{"formula": "clean Cu(111) surface", "case": "C atom (bonded to 3 H and Si) of intact adsorbed SiH3Me, coverage 1.14 per nm²", "xc": "RPBE ΔSCF on r²SCAN+rVV10 geometries", "remark": "its lab check passed, but had no case like this", "C 1s core-level binding energy relative to E_F (calibrated against one experimental peak) [eV]": 284.06}
{"formula": "bare Mo(110)", "case": "C atom (in C5H4; bonded to 2 C, and to 2 Mo of the surface) of the adsorbed product of the step C5H5* → C5H4* + H* (earlier: Cp is adsorbed alone), coverage 0.89 per nm²", "xc": "RPBE ΔSCF on r²SCAN+rVV10 geometries", "remark": "its lab check passed, but had no case like this; the product may have lower forms", "C 1s core-level binding energy relative to E_F (calibrated against one experimental peak) [eV]": 283.91}
{"formula": "amorphous In-Ga-Zn oxide (In:Ga:Zn = 3:2:1)", "case": "O atom (bonded to 2 Ga and 1 Zn; 3.42 Å from the defect) at an O vacancy holding one H (charge +1; as H on metal; the missing O was bonded to 2 In, 1 Ga and 1 Zn; nearest metals Ga at 1.9 Å, Zn at 2.5 Å, In at 2.7 Å, In at 3.1 Å and In at 3.6 Å)", "xc": "r²SCAN", "remark": "such values missed their lab check; a learned potential made the glass", "¹⁷O C_Q [MHz]": 3.14, "EFG asymmetry parameter η": 0.24}
{"formula": "amorphous SiO2 with 1.4 free OH groups per nm²", "case": "one impact of a neutral 25 eV Ar atom, incident along the normal, on a line that passes 1.52 Å from O 3.6 Å below the top and 1.12 Å from O 6.3 Å below the top, slab at 0 K, at the moment of the greatest force on the projectile", "xc": "r²SCAN molecular dynamics", "remark": "one trajectory, not a mean; a learned potential made the glass", "force F exerted on the projectile [eV/Å]": 28.1, "projectile–Si nearest-neighbor distance [Å]": 1.66, "depth of the incident particle beneath the highest host atom (negative when above) [Å]": 5.15}
{"formula": "gas-phase reaction PCl2(NEt2) → PCl2 + NEt2", "xc": "a collision-limit estimate on r²SCAN-D4//PBE0-D3(BJ)", "remark": "not checked against measurements", "upper bound on log10(k∞/s⁻¹) at 200 °C": -10.1, "upper bound on log10(k∞/s⁻¹) at 300 °C": -4.9, "upper bound on log10(k∞/s⁻¹) at 400 °C": -1.3}
{"formula": "GeSi3", "sg": "P-4m2", "case": "Be on Si's site, an ordered alloy, on the 2g site with 2 Si + 2 Ge neighbours at a mean 2.38 Å, with the pure elements as reservoirs", "xc": "HSE", "remark": "not checked against measurements", "defect formation energy at mid-gap [eV]": 1.70, "most stable charge state with the Fermi level at midgap [e]": -2, "formation energy E_f of the defect with charge 0 for a Fermi level at the top of the valence band [eV]": 2.06, "formation energy E_f of the defect with charge -1 for a Fermi level at the top of the valence band [eV]": 2.21, "formation energy E_f of the defect with charge -2 for a Fermi level at the top of the valence band [eV]": 2.62}
{"formula": "underdense amorphous InGaZnO4 of density 5.53 g/cm³", "case": "O atom (neighbours Ga at 1.80 Å (which has 3 O), Zn at 2.20 Å (5 O), In at 2.22 Å (5 O), In at 2.40 Å (6 O); 2.51 Å from the defect) at an O vacancy (charge +2; the missing O was bonded to 2 In, 1 Ga and 1 Zn; nearest metals Ga at 2.2 Å, In at 2.3 Å, In at 2.6 Å, Zn at 3.7 Å and Zn at 3.7 Å)", "xc": "HSE06 on r²SCAN geometries", "remark": "such values missed their lab check; a learned potential made the glass; includes a lasting rearrangement of the glass", "¹⁷O C_Q [MHz]": 5.67, "EFG asymmetry parameter η": 0.27}
{"formula": "wurtzite Al0.75Sc0.25N with 8.33% Mg and 8.33% Hf on the cation sublattice", "case": "stress-free, one quasi-random Al28Sc12Hf4Mg4N48 cell", "xc": "DFT-LDA", "remark": "the same calculation in r2SCAN+rVV10 missed its lab check", "ε_∞,⊥": 5.45, "ε∞ (E ∥ c)": 5.82}
{"formula": "CF3C(O)C(CF3)2⁺ (weakly bound adduct) + F⁻ channel in electron-impact dipolar dissociation of gas-phase C5F10O", "case": "parent molecule: perfluoro(3-methyl-2-butanone)", "xc": "ωB97M-V//ωB97X-D3(BJ)", "remark": "not checked against measurements", "thermodynamic energy threshold E_thr at 0 K [eV]": 8.82}
{"formula": "tetragonal (P42/nmc) HfO2 with Sc on 3.12% of the cation sites and H on 1.56% of the anion sites", "case": "stress-free, one quasi-random Hf31ScO63H cell", "xc": "DFT-LDA", "remark": "the same calculation in r2SCAN+rVV10 missed its lab check; functionals disagree widely", "mean static relative permittivity at constant strain": 54.5, "smallest eigenvalue of the static ε_r tensor at zero strain change": 18.4, "second-largest principal static permittivity at constant strain": 71.8, "largest principal static dielectric constant at fixed strain": 73.4}
{"formula": "threefold-coordinated C atom (Si_3≡C•) near the interface of SiO2 on polar 4H-SiC faces", "case": "0.8 Å into the 4H-SiC from interface 2, the C face, (000-1), of 4H-SiC against SiO2, total charge -1, reaction: C-H + H in a bond of the channel → bare C + H2", "xc": "HISS", "remark": "one path at one site in one model; the same calculation in HSE06 missed its lab check", "energy of the initial state relative to the neutral dangling bond alone, H2 in the gas and an electron at the conduction edge of 4H-SiC [eV]": -0.94, "energy of the transition state relative to the neutral dangling bond alone, H2 in the gas and an electron at the conduction edge of 4H-SiC [eV]": 0.28, "energy of the final state relative to the neutral dangling bond alone, H2 in the gas and an electron at the conduction edge of 4H-SiC [eV]": -0.80}
{"formula": "layered hexagonal (held flat) GaN with Sc on 16.7% of the cation sites", "case": "clamped to the wurtzite phase's (0001) plane at +3% biaxial strain, one quasi-random Ga40Sc8N48 cell", "xc": "GGA-PBEsol", "remark": "not checked against measurements", "total energy relative to the wurtzite-structure film [meV per formula unit]": 281.4}